DFT results

Within r2SCAN meta-GGA, Y2Ru12Si7 [P-6] is found to have a Ru–Si nearest-neighbor distance of 2.28 angstrom and an Y–Si nearest-neighbor distance of 3.04 angstrom.

Within r2SCAN meta-GGA, Ca2Al5 [C2/m] is found to have an elastic constant C44 of 43.2 GPa, an elastic constant C55 of 40.4 GPa, an elastic constant C66 of 47.8 GPa, an elastic constant C15 of -0.1 GPa, an elastic constant C25 of 0.7 GPa and an elastic constant C35 of -12.5 GPa.